crystal; symmetry; system; method; remark; result
Pb4ZrTi3O12; I4mm; electrons; HSE06 + spin-orbit coupling; -; "thermopower at 300 K for a doping level of 1e+18 cm⁻³ -582 μV/K; thermopower at 300 K for a doping level of 1e+19 cm⁻³ -390 μV/K; thermopower at 300 K for a doping level of 1e+20 cm⁻³ -216 μV/K; thermopower at 300 K for a doping level of 1e+21 cm⁻³ -54 μV/K"
Hg2MgS3; Imm2, no. 44; hole carriers; HSE06 + spin-orbit coupling; -; "thermopower at 300 K for a doping level of 1e+18 cm⁻³ 514 μV/K; thermopower at 300 K for a doping level of 1e+19 cm⁻³ 318 μV/K; thermopower at 300 K for a doping level of 1e+20 cm⁻³ 153 μV/K; thermopower at 300 K for a doping level of 1e+21 cm⁻³ 62 μV/K"
SrBiCuSe3; P21/m; holes; HSE06 + spin-orbit coupling; -; "thermopower at 300 K for a doping level of 1e+18 cm⁻³ 628 μV/K; thermopower at 300 K for a doping level of 1e+19 cm⁻³ 429 μV/K; thermopower at 300 K for a doping level of 1e+20 cm⁻³ 228 μV/K; thermopower at 300 K for a doping level of 1e+21 cm⁻³ 19 μV/K"
Cs2Al2O(PO4)2; P-1; electrons; HSE06 + spin-orbit coupling; -; "thermopower at 300 K for a doping level of 1e+18 cm⁻³ -392 μV/K; thermopower at 300 K for a doping level of 1e+19 cm⁻³ -202 μV/K; thermopower at 300 K for a doping level of 1e+20 cm⁻³ -63 μV/K"
ErCl3; C2/m; holes; hybrid DFT (HSE06); -; "thermopower at 300 K for a doping level of 1e+18 cm⁻³ 612 μV/K; thermopower at 300 K for a doping level of 1e+19 cm⁻³ 414 μV/K; thermopower at 300 K for a doping level of 1e+20 cm⁻³ 223 μV/K; thermopower at 300 K for a doping level of 1e+21 cm⁻³ 77 μV/K"
CsSbClF3; I-42m; holes; HSE06 + spin-orbit coupling; -; "thermopower at 300 K for a doping level of 1e+18 cm⁻³ 626 μV/K; thermopower at 300 K for a doping level of 1e+19 cm⁻³ 428 μV/K; thermopower at 300 K for a doping level of 1e+20 cm⁻³ 230 μV/K; thermopower at 300 K for a doping level of 1e+21 cm⁻³ 47 μV/K"
NbCaF7; P21/m, no. 11; hole carriers; r²SCAN + spin-orbit coupling; -; "thermopower at 300 K for a doping level of 1e+18 cm⁻³ 705 μV/K; thermopower at 300 K for a doping level of 1e+19 cm⁻³ 507 μV/K; thermopower at 300 K for a doping level of 1e+20 cm⁻³ 311 μV/K; thermopower at 300 K for a doping level of 1e+21 cm⁻³ 132 μV/K"
SrCaMgAsP; Cmc21; electrons; r²SCAN + spin-orbit coupling; -; "thermopower at 300 K for a doping level of 1e+18 cm⁻³ -403 μV/K; thermopower at 300 K for a doping level of 1e+19 cm⁻³ -213 μV/K; thermopower at 300 K for a doping level of 1e+20 cm⁻³ -69 μV/K; thermopower at 300 K for a doping level of 1e+21 cm⁻³ -31 μV/K"
AuCaSb; P63mc, no. 186; hole carriers; r²SCAN + spin-orbit coupling; The undoped crystal's own electrons and holes change the coefficient by 10 μV/K or more up to 10²⁰ per cm³ at 300 K, up to 10²⁰ at 600 K and up to 10²⁰ at 900 K, and the second set's often at heavier doping and lower temperature too. Those values, of which some even have their sign reversed, hang on the overlap, and on giving electrons and holes the same relaxation time. r2SCAN can close a real gap; "thermopower at 300 K for a doping level of 1e+18 cm⁻³ 13 μV/K; thermopower at 300 K for a doping level of 1e+19 cm⁻³ 17 μV/K; thermopower at 300 K for a doping level of 1e+20 cm⁻³ 6 μV/K"
Rb6AlSb3; P21/m; electrons; HSE06 + spin-orbit coupling; -; "thermopower at 300 K for a doping level of 1e+18 cm⁻³ -304 μV/K; thermopower at 300 K for a doping level of 1e+19 cm⁻³ -130 μV/K; thermopower at 300 K for a doping level of 1e+20 cm⁻³ -42 μV/K"
SnCaSeS; Pmm2, no. 25; hole carriers; HSE06 + spin-orbit coupling; -; "thermopower at 300 K for a doping level of 1e+18 cm⁻³ 239 μV/K; thermopower at 300 K for a doping level of 1e+19 cm⁻³ 97 μV/K; thermopower at 300 K for a doping level of 1e+20 cm⁻³ 35 μV/K"
GaSi3C3N; Pm, no. 6; electron transport; r²SCAN + spin-orbit coupling; -; "thermopower at 300 K for a doping level of 1e+18 cm⁻³ -442 μV/K; thermopower at 300 K for a doping level of 1e+19 cm⁻³ -249 μV/K; thermopower at 300 K for a doping level of 1e+20 cm⁻³ -90 μV/K; thermopower at 300 K for a doping level of 1e+21 cm⁻³ -35 μV/K"
V2ZnBaO7; P21/c, no. 14; electron transport; r²SCAN + spin-orbit coupling; The electrons are so heavy that they may hop rather than move in bands, which the calculation assumes; "thermopower at 300 K for a doping level of 1e+18 cm⁻³ -749 μV/K; thermopower at 300 K for a doping level of 1e+19 cm⁻³ -551 μV/K; thermopower at 300 K for a doping level of 1e+20 cm⁻³ -353 μV/K; thermopower at 300 K for a doping level of 1e+21 cm⁻³ -156 μV/K"
Hg4Te2SeS; I-42m, no. 121; electron transport; HSE06 + spin-orbit coupling; -; "thermopower at 300 K for a doping level of 1e+18 cm⁻³ -84 μV/K; thermopower at 300 K for a doping level of 1e+19 cm⁻³ -55 μV/K"
InYS3; P21/m, no. 11; electron transport; r²SCAN + spin-orbit coupling; -; "thermopower at 300 K for a doping level of 1e+18 cm⁻³ -481 μV/K; thermopower at 300 K for a doping level of 1e+19 cm⁻³ -286 μV/K; thermopower at 300 K for a doping level of 1e+20 cm⁻³ -113 μV/K; thermopower at 300 K for a doping level of 1e+21 cm⁻³ -30 μV/K"
Bi2Ba2O5; P4/mmm, no. 123; electron transport; HSE06 + spin-orbit coupling; -; "thermopower at 300 K for a doping level of 1e+18 cm⁻³ -24 μV/K; thermopower at 300 K for a doping level of 1e+19 cm⁻³ -27 μV/K; thermopower at 300 K for a doping level of 1e+20 cm⁻³ -44 μV/K; thermopower at 300 K for a doping level of 1e+21 cm⁻³ -20 μV/K"
Ba3Bi2TeO9; P-3c1; electrons; HSE06 + spin-orbit coupling; -; "thermopower at 300 K for a doping level of 1e+18 cm⁻³ -413 μV/K; thermopower at 300 K for a doping level of 1e+19 cm⁻³ -221 μV/K; thermopower at 300 K for a doping level of 1e+20 cm⁻³ -72 μV/K; thermopower at 300 K for a doping level of 1e+21 cm⁻³ -22 μV/K"
VZn2BiO6; P-1, no. 2; hole carriers; r²SCAN + spin-orbit coupling; -; "thermopower at 300 K for a doping level of 1e+18 cm⁻³ 708 μV/K; thermopower at 300 K for a doping level of 1e+19 cm⁻³ 510 μV/K; thermopower at 300 K for a doping level of 1e+20 cm⁻³ 315 μV/K; thermopower at 300 K for a doping level of 1e+21 cm⁻³ 148 μV/K"
AuAsTe; Pca21, no. 29; electron transport; r²SCAN + spin-orbit coupling; The undoped crystal's own electrons and holes change the coefficient by 10 μV/K or more up to 10¹⁸ per cm³ at 600 K and up to 10¹⁹ at 900 K, and the second set's often at heavier doping and lower temperature too. Those values hang on the gap, and on giving electrons and holes the same relaxation time. r2SCAN usually makes a gap too narrow. HSE06 gives these bands a gap of 0.72 eV; "thermopower at 300 K for a doping level of 1e+18 cm⁻³ -426 μV/K; thermopower at 300 K for a doping level of 1e+19 cm⁻³ -234 μV/K; thermopower at 300 K for a doping level of 1e+20 cm⁻³ -82 μV/K; thermopower at 300 K for a doping level of 1e+21 cm⁻³ -50 μV/K"
4M-YSeF; -; hole carriers; HSE06 + spin-orbit coupling; -; "thermopower at 300 K for a doping level of 1e+18 cm⁻³ 456 μV/K; thermopower at 300 K for a doping level of 1e+19 cm⁻³ 263 μV/K; thermopower at 300 K for a doping level of 1e+20 cm⁻³ 99 μV/K; thermopower at 300 K for a doping level of 1e+21 cm⁻³ 24 μV/K"
HgCs2F4; I4/mmm, no. 139; electron transport; HSE06 + spin-orbit coupling; -; "thermopower at 300 K for a doping level of 1e+18 cm⁻³ -424 μV/K; thermopower at 300 K for a doping level of 1e+19 cm⁻³ -232 μV/K; thermopower at 300 K for a doping level of 1e+20 cm⁻³ -80 μV/K"
cubic double perovskite WCaSr2O6; -; hole carriers; r²SCAN + spin-orbit coupling; -; "thermopower at 300 K for a doping level of 1e+18 cm⁻³ 744 μV/K; thermopower at 300 K for a doping level of 1e+19 cm⁻³ 546 μV/K; thermopower at 300 K for a doping level of 1e+20 cm⁻³ 350 μV/K; thermopower at 300 K for a doping level of 1e+21 cm⁻³ 167 μV/K"
Al2Cu2TeS3; C2, no. 5; electron transport; r²SCAN + spin-orbit coupling; -; "thermopower at 300 K for a doping level of 1e+18 cm⁻³ -331 μV/K; thermopower at 300 K for a doping level of 1e+19 cm⁻³ -150 μV/K; thermopower at 300 K for a doping level of 1e+20 cm⁻³ -47 μV/K"
ordered Mg0.75Hg0.25S; Pmn21, no. 31; hole carriers; HSE06 + spin-orbit coupling; -; "thermopower at 300 K for a doping level of 1e+18 cm⁻³ 605 μV/K; thermopower at 300 K for a doping level of 1e+19 cm⁻³ 409 μV/K; thermopower at 300 K for a doping level of 1e+20 cm⁻³ 229 μV/K; thermopower at 300 K for a doping level of 1e+21 cm⁻³ 101 μV/K"